Computed values

Q: What does optB88-vdW//r2SCAN+rVV10 give for HfCl4 adsorbed on a full inhibitor layer of HCOOH (bound by HCOOH + OH* → CHO2* + H2O; 6.7 per nm²) on a-HfO2 (6.7 OH/nm²) (1.19 nm² cell) (remark: not checked against measurements; one patch of a glass that a learned potential made)?
A: The molecular adsorption energy (negative if bound) is -1.23 eV.